First-principles data

Crystal; Symmetry; System; Method; Remark; Total magnetic moment per cell [μ_B]; Largest atomic spin magnetic moment [μ_B]
monoclinic ordered Sc₀.₁₂₅In₀.₇₅Ga₀.₁₂₅N; No. 6; neutral vacancy on the In sublattice (VIn) (site 5 of 6), 32 atoms/cell; r2SCAN; -; 3; 0.724
K2PtC6N6; P-31m; B substituting for C, 1 in 18; PBEsol; -; 1; 0.383
gamma-GeMg₂O₄; -; Cu incorporated on the Ge sublattice (CuGe), with 12.5% copper; PBEsol+U; -; 2.998; 0.980
rhombohedral ordered In₀.₇₅Al₀.₂₅P₀.₈₇₅Sb₀.₁₂₅; No. 160; Sn incorporated on the In sublattice (SnIn) (site 2 of 6), 1 out of 18; r2SCAN+rVV10; doubtful; 0.355; 0.049